PBEsol+D3 gives a sheet of SnGe3S2Se6 (remark: doubtful: it includes the strain energy of another functional's geometry) an E_mix (reference: Sn2SSe3 and Ge2SSe3 sheets of the same type) of 12.17 meV atom⁻¹. PET-MAD-S 1.6 (machine-learned potential) gives a two-dimensional structure of SnGeSSe3 an E_mix (reference: Sn2SSe3 and Ge2SSe3 sheets of the same type) of 19.58 meV atom⁻¹.